Simulation summary

wurtzite AlN alloyed with La at 8.33% of cation sites, with La filling contiguous (0001) planes in turn, Al44La4N48 supercell, cell shape and volume relaxed to zero stress; PBEsol (remark: not checked against measurements); lattice constant a 3.177 Å; lattice constant c 5.105 Å